2H-indium arsenide, +2% uniaxial strain along [1-100]
functional: GFN1-xTB (tight binding)
softest optical mode frequency at q = 0 (negative if unstable): 14.87 cm⁻¹

C (carbon), free-standing 2D crystal
functional: GGA-PBE
softest optical mode frequency at q = 0 (negative if unstable): 866.0 cm⁻¹

ordered Mg0.75Zn0.25Se (Cmmm, No. 65)
functional: GGA-PBEsol
softest optical mode frequency at q = 0 (negative if unstable): 46.02 cm⁻¹

K2TaVO6 (Fm-3m, No. 225)
functional: GGA-PBEsol
softest optical mode frequency at q = 0 (negative if unstable): -288.8 cm⁻¹
birefringence (n_e − n_o): 0.000

TaNbP2 (Imm2), +1% uniaxial strain along [010], other dimensions held
functional: MACE-MPA-0 (machine-learned potential)
softest optical mode frequency at q = 0 (negative if unstable): 116.1 cm⁻¹

In2SeS (R3m), +1.5% uniaxial strain along [0001]
functional: PBE+D3(BJ)
softest optical mode frequency at q = 0 (negative if unstable): 40.85 cm⁻¹

ordered PbSe0.5Te0.5 (P3m1, No. 156)
functional: PET-OMat-S (machine-learned potential)
softest optical mode frequency at q = 0 (negative if unstable): 29.53 cm⁻¹

Ni2ZnGe (Fm-3m, No. 225), at 6 GPa
functional: r²SCAN
softest optical mode frequency at q = 0 (negative if unstable): 165.5 cm⁻¹